First-principles data

Within DD-PBE0 on HSE06 geometries, interstitial W in zinc-blende GaAs (F-43m) (charge +1, spin 1/2, about C3v symmetry, nucleus: As with 4 Ga at 2.48 to 2.59 Å and 1 W at 2.78 Å, 2.78 Å from the atom with the most spin, mean of 3 alike) (remark: the isotropic part lacks core polarization) is found to have a Fermi contact hyperfine constant of ⁷⁵As of 0.75 MHz and a ⁷⁵As anisotropic HFCC (A∥ − A_iso)/2 of 21.0 MHz.